Calculated properties

r2SCAN+rVV10 gives the reaction O(surface) + H2S(g) → S(surface) + H2O(g) on pristine m-HfO2(-111) after substitution of S for 6.9 O/nm² (1.31 nm² surface cell) (remark: not checked against measurements; a rebuilt layer, which a real surface needn't reach) a mean differential reaction energy over the range from zero to this coverage of 0.29 eV and a mean energy change of the reaction on going from 5.3 nm⁻² to this coverage of 0.83 eV.
rev-vdW-DF2//r2SCAN+rVV10 predicts that the reaction O(g) → O(surface) on TiN(100) surface carrying 16.8 adsorbed oxygen atoms per nm², with no adsorbates beforehand (0.71 nm² surface cell) (remark: not checked against measurements; a rebuilt layer, which a real surface needn't reach; the slab may be too thin) has a mean differential reaction energy over the range from zero to this coverage of -6.18 eV.
r2SCAN+rVV10 gives the reaction 1/2 F2(g) → F(surface) on initially bare Al(100), after adsorbing 6.3 F per nm² (1.27 nm² cell) (remark: this method missed its lab check; a rebuilt layer, which a real surface needn't reach) a mean differential reaction energy over the range from zero to this coverage of -4.76 eV and a mean energy change of the reaction on going from 3.1 nm⁻² to this coverage of -4.89 eV.
HSE06//r2SCAN+rVV10 gives the reaction HCl(g) → HCl(surface, split or whole) on initially bare monoclinic ZrO2(-111), after adsorbing 0.8 HCl per nm² (1.33 nm² cell) (remark: not checked against measurements) a mean differential reaction energy over the range from zero to this coverage of -1.78 eV.
r2SCAN+rVV10 predicts that the reaction 1/2 H2(g) → H(surface) on initially bare Si(100), with buckled dimers (p(2×2)), after adsorbing 13.5 H per nm² (1.18 nm² cell) (remark: this method missed its lab check on metals; a rebuilt layer, which a real surface needn't reach) has a mean differential reaction energy over the range from zero to this coverage of -0.56 eV and a mean energy change of the reaction on going from 10.2 nm⁻² to this coverage of 0.04 eV.
RPBE//r2SCAN+rVV10 predicts that the reaction H2O(g) → O(surface) + H2(g) on initially bare Pt(111), after adsorbing 30.0 O per nm² (0.80 nm² cell) (remark: r2SCAN+rVV10 missed its lab check; a rebuilt layer, which a real surface needn't reach; r2SCAN+rVV10's magnetism here may be an artefact) has a mean differential reaction energy over the range from zero to this coverage of 1.88 eV.
RPBE//r2SCAN+rVV10 gives the reaction 1/2 O2(g) → O(surface) on Ru(10-10) surface carrying 2.2 adsorbed oxygen atoms per nm², with no termination before adsorption (0.92 nm² surface cell) (remark: r2SCAN+rVV10 missed its lab check; r2SCAN+rVV10's magnetism here may be an artefact) a mean differential reaction energy over the range from zero to this coverage of -2.41 eV and a mean energy change of the reaction on going from 1.1 nm⁻² to this coverage of -2.44 eV.
rev-vdW-DF2//r2SCAN+rVV10 gives the reaction O(surface) + F2(g) → 2 F(surface) + 1/2 O2(g) on TiO2(110) (rutile, initially clean) following 1:2 O-to-F exchange of 0.9 O/nm² (1.15 nm² surface cell) (remark: not checked against measurements; a rebuilt layer, which a real surface needn't reach; sensitive to the slab's thickness) a mean differential reaction energy over the range from zero to this coverage of -4.81 eV.
r2SCAN+rVV10 gives the reaction N(surface) + 3 HCl(g) → 3 Cl(surface) + NH3(g) on initially bare β-Si3N4(10-10), after replacing 3.0 N per nm² by 3 Cl each (1.32 nm² cell) (remark: not checked against measurements; a rebuilt layer, which a real surface needn't reach; this coverage is unstable against its neighbours, or a lower structure was missed) a mean differential reaction energy over the range from zero to this coverage of -3.98 eV and a mean energy change of the reaction on going from 2.3 nm⁻² to this coverage of -0.91 eV.
r2SCAN+rVV10 gives the reaction 1/2 N2(g) → N(surface) on initially bare RuAl(110), after adsorbing 8.0 N per nm² (1.00 nm² cell) (remark: this method missed its lab check; r2SCAN+rVV10's magnetism here may be an artefact; this coverage is unstable against its neighbours, or a lower structure was missed) a mean differential reaction energy over the range from zero to this coverage of -0.50 eV and a mean energy change of the reaction on going from 4.0 nm⁻² to this coverage of -0.08 eV.
RPBE//r2SCAN+rVV10 gives the reaction H2S(g) → S(surface) + H2(g) on Mo(100) surface carrying 1.3 adsorbed sulfur atoms per nm², with no termination before adsorption (0.79 nm² surface cell) (remark: r2SCAN+rVV10 missed its lab check; a rebuilt layer, which a real surface needn't reach; r2SCAN+rVV10's magnetism here may be an artefact) a mean differential reaction energy over the range from zero to this coverage of -2.90 eV.
r2SCAN+rVV10 predicts that the reaction HF(g) → HF(surface, split or whole) on (010) surface of α-MoO3 with 3.1 HF per nm² adsorbed on the clean surface (1.29 nm² surface cell) (remark: not checked against measurements; the slab may be too thin) has a mean differential reaction energy over the range from zero to this coverage of -0.44 eV and a mean energy change of the reaction on going from 1.5 nm⁻² to this coverage of -0.51 eV.